InBr2 (Pnna); AMSET without the carriers' screening of phonons (r2SCAN's bands fitted to HSE06's, with spin-orbit coupling); share of polar phonons in the pure crystal's scattering of holes at 600 K: 86 %; ratio of the best axis's peak power factor with holes at 600 K by AMSET to the worst axis's at that doping: 7.3; peak power factor with holes at 600 K by AMSET along the best axis: 1.1 μW/(cm K²); conductivity with 10¹⁹ holes per cm³ at 600 K by AMSET: 1 S/cm; mobility with 10¹⁹ holes per cm³ at 600 K by AMSET: 0.0 cm²/(V s)
beta-InSe (P63/mmc); AMSET without the carriers' screening of phonons (r2SCAN's bands fitted to HSE06's, with spin-orbit coupling); share of polar phonons in the pure crystal's scattering of holes at 600 K: 90 %; ratio of the best axis's peak power factor with holes at 600 K by AMSET to the worst axis's at that doping: 4.7; peak power factor with holes at 600 K by AMSET along the best axis: 16.8 μW/(cm K²); conductivity with 10¹⁹ holes per cm³ at 600 K by AMSET: 47 S/cm; mobility with 10¹⁹ holes per cm³ at 600 K by AMSET: 30 cm²/(V s)
tetragonal CdBeSi2P4 (I-4); AMSET without the carriers' screening of phonons (r2SCAN's bands fitted to HSE06's, with spin-orbit coupling); share of polar phonons in the pure crystal's scattering of holes at 600 K: 86 %; ratio of the best axis's peak power factor with holes at 600 K by AMSET to the worst axis's at that doping: 1.1; peak power factor with holes at 600 K by AMSET along the best axis: 40.0 μW/(cm K²); conductivity with 10¹⁹ holes per cm³ at 600 K by AMSET: 67 S/cm; mobility with 10¹⁹ holes per cm³ at 600 K by AMSET: 42 cm²/(V s)
tetragonal HfMgN2 (I41/amd); AMSET without the carriers' screening of phonons (r2SCAN's bands fitted to HSE06's, with spin-orbit coupling); share of polar phonons in the pure crystal's scattering of holes at 600 K: 98 %; ratio of the best axis's peak power factor with holes at 600 K by AMSET to the worst axis's at that doping: 1.3; peak power factor with holes at 600 K by AMSET along the best axis: 8.3 μW/(cm K²); conductivity with 10¹⁹ holes per cm³ at 600 K by AMSET: 34 S/cm; mobility with 10¹⁹ holes per cm³ at 600 K by AMSET: 21 cm²/(V s)